DFT results

double perovskite Cs₂NaLaCl₆ by DFT-HSE06 → calculated band-gap energy 6.52 eV
tetragonal lithium silver oxide (LiAgO) (#139) by G0W0 with spin-orbit coupling → calculated band-gap energy 2.62 eV
orthorhombic cesium silver bromide (CsAgBr₂) (#63) by DFT-HSE06 → calculated band-gap energy 3.33 eV
tetragonal Ag₃In₃Te₄I₄ (#81) by DFT-HSE06 → calculated band-gap energy 1.71 eV
cubic actinium telluride (AcTe) (#225) by r2SCAN+rVV10 → calculated band-gap energy 0.00 eV
orthorhombic CaHfO3 (Pnma) by DFT-HSE06 → calculated band-gap energy 6.15 eV
hexagonal (POBr₃)(Br₂)₃ (#173) by DFT-HSE06 → calculated band-gap energy 3.02 eV
hexagonal lithium arsenide (Li₃As) (#194) by DFT-HSE06 → calculated band-gap energy 1.17 eV
tetragonal lithium platinum hydride (Li₂PtH₄) (#136) by G0W0 with spin-orbit coupling → calculated band-gap energy 3.96 eV
tetragonal Mg₂NCl (#122) by DFT-r2SCAN → calculated band-gap energy 2.57 eV
YMgPb (I4/mmm) by DFT-r2SCAN → calculated band-gap energy 0.00 eV
tetragonal potassium thallium aluminum telluride (KTlAl₂Te₄) (#82) by DFT-r2SCAN → calculated band-gap energy 2.45 eV
monoclinic strontium titanium oxide (Sr₂Ti₃O₈) (#12) by DFT-HSE06 → calculated band-gap energy 4.49 eV
monoclinic RbNH₂SO₃ (#8) by DFT-HSE06 → calculated band-gap energy 6.63 eV
rhombohedral AgSH (#160) by DFT-HSE06 → calculated band-gap energy 1.77 eV
orthorhombic potassium silver niobium sulfide (K₂AgNbS₄) (#70) by DFT-HSE06 → calculated band-gap energy 3.06 eV
MgAg7 (P-6m2) by DFT-r2SCAN → calculated band-gap energy 0.00 eV
rhombohedral ZnZr(BO₃)₂ (#148) by DD-r2SCANH with spin-orbit coupling → calculated band-gap energy 7.23 eV
tetragonal potassium copper zinc telluride (KCuZnTe₂) (#119) by r2SCAN+rVV10 → calculated band-gap energy 1.36 eV
monoclinic thorium molybdenum carbide (Th₂MoC₂) (#12) by DFT-r2SCAN → calculated band-gap energy 0.00 eV
LaYO2Te (Cmcm) by DD-r2SCANH with spin-orbit coupling → calculated band-gap energy 2.81 eV
trigonal thallium gold selenide (TlAu₃Se₂) (#164) by DFT-HSE06 → calculated band-gap energy 1.23 eV
orthorhombic barium lanthanum gallium oxide (Ba₂LaGaO₅) (#46) by DD-r2SCANH with spin-orbit coupling → calculated band-gap energy 6.29 eV
stibnite (Sb2S3) (Pnma) by DFT-HSE06 → calculated band-gap energy 1.69 eV [lab value: band gap = 1.7 eV (0 K)]